Simulation summary

Crystal  Symmetry  Functional  Result
Br2 C1 La2  #166  r²SCAN+rVV10  nearest neighbours (La–C) 2.75 Å; nearest neighbours (La–Br) 3.06 Å
intermetallic Rb2EuMgBi2  #115  r²SCAN+rVV10  nearest neighbours (Eu–Bi) 3.18 Å; nearest neighbours (Mg–Bi) 3.18 Å; nearest neighbours (Rb–Bi) 3.80 Å
potassium neptunium tin bromide K2NpSnBr8  #10  r²SCAN+U  nearest neighbours (Np–Br) 2.76 Å; nearest neighbours (Sn–Br) 2.85 Å; nearest neighbours (K–Br) 3.15 Å
Sr3Ni4P4  Immm  DFT (r2SCAN)  nearest neighbours (Ni–P) 2.25 Å; nearest neighbours (Sr–P) 3.04 Å; nearest neighbours (Sr–Ni) 3.05 Å